Calculated properties

Calculations on PdAuSn in I4/mmm with PBE yield an elastic stiffness constant C33 of 188.2 GPa, an elastic stiffness constant C44 of 15.08 GPa, a Poisson's ratio (Voigt–Reuss–Hill average) of 0.395, a polycrystalline P-wave velocity of 3.373 km/s, a shear sound speed (polycrystalline) of 1.405 km/s and a Debye temperature from elastic wave velocities of 175.7 K.
With PBEsol, we obtain for AlBN2 in R3m (biaxially strained by +0.8% in the (0001) plane) an elastic stiffness constant C33 of 653.2 GPa, an elastic stiffness constant C44 of 122.2 GPa, an E_strain of 1.807 meV/atom, a mean in-plane stress (negative in compression) of 4.456 GPa, a Poisson's ratio (Voigt–Reuss–Hill average) of 0.264 and a polycrystalline P-wave velocity of 11.29 km/s.
With PBEsol, we obtain for ordered Si0.5Ge0.5 in R-3m an elastic stiffness constant C33 of 172.4 GPa, an elastic stiffness constant C44 of 50.58 GPa, a Poisson's ratio (Voigt–Reuss–Hill average) of 0.218, a H_V (empirical estimate) of 8.514 GPa, a polycrystalline P-wave velocity of 6.317 km/s and a shear sound speed (polycrystalline) of 3.792 km/s.
Calculations on ordered W0.625Mo0.375 in R32 with r²SCAN yield an elastic stiffness constant C33 of 416.1 GPa, an elastic stiffness constant C44 of 167.7 GPa, a Poisson's ratio (Voigt–Reuss–Hill average) of 0.314, a polycrystalline P-wave velocity of 5.457 km/s, a shear sound speed (polycrystalline) of 2.842 km/s and a Debye temperature from elastic wave velocities of 375.4 K.